* Cu<sub>3</sub>YP (I4mm): PBEsol ρλ figure of merit for basal-plane transport 14.54 10⁻¹⁶ Ω m², ρ<sub>0</sub> × λ (∥ c) 9.756 10⁻¹⁶ Ω m², VRH Poisson's ratio 0.329, aggregate compressional wave velocity V<sub>P</sub> 5.317 km/s, S-wave velocity of the polycrystalline material 2.687 km/s, elastic Debye temperature θ<sub>D</sub> 364.9 K